DFT results

Ni2PdZr2, slab model of the (100) surface, thickness: approx. 10 Å, indexing: ordered cell by PBEsol => length of lattice vector a 3.269 angstrom, b lattice parameter 6.895 angstrom, ⟨d_NN⟩ 2.530 angstrom, vertical distance between the top and bottom atoms 8.805 angstrom
tetragonal ordered Ir3In0.5Al0.5 (P4/mmm), Pd replacing Ir (PdIr) (next to 4 In and 8 Ir), 1 out of 24 by r2SCAN => length of lattice vector a 3.897 angstrom, length of lattice vector c 7.784 angstrom, mean dopant-site bond length (CN = 12) 2.804 angstrom, relative variation of the volume per atom 0.126 %
cubic In7Zn (Fm-3m), Ni replacing Zn (NiZn), 1 out of 4 by r2SCAN => length of lattice vector a 9.209 angstrom, mean dopant-site bond length (CN = 12) 3.146 angstrom, relative variation of the volume per atom -1.499 %
monoclinic ordered CdS0.6Se0.4 (Cm) by r2SCAN => length of lattice vector a 14.03 angstrom, b lattice parameter 4.233 angstrom, length of lattice vector c 10.37 angstrom, volumetric mass density 5.061 g/cm³, ⟨d_NN⟩ 2.569 angstrom, angle β between the conventional lattice vectors a and c 119.6 °
rhombohedral Ga2In2Sc3N7 (R3m) by r2SCAN => length of lattice vector a 3.180 angstrom, length of lattice vector c 53.51 angstrom
3R-copper aluminum dioxide, Re replacing Cu (ReCu), 1 out of 16 by r2SCAN => length of lattice vector a 2.846 angstrom, length of lattice vector c 17.08 angstrom, mean dopant-site bond length (CN = 2) 1.999 angstrom, relative variation of the volume per atom 0.849 %
tetragonal Mo2LaSi2C (P4/mmm), N replacing C (NC), 25% N-doped by r2SCAN => length of lattice vector a 4.225 angstrom, length of lattice vector c 5.478 angstrom, mean dopant-site bond length (CN = 4) 2.123 angstrom, relative variation of the volume per atom -0.546 %
rhombohedral Ru3BiO6 (R3), Fe replacing Ru (FeRu) (site 2 of 3), 1 out of 9 by r2SCAN (remark: doubtful: the cells may be in different spin or electronic states, so their differences needn't come from the stated change) => length of lattice vector a 5.430 angstrom, length of lattice vector c 13.65 angstrom, relative variation of the volume per atom 1.023 %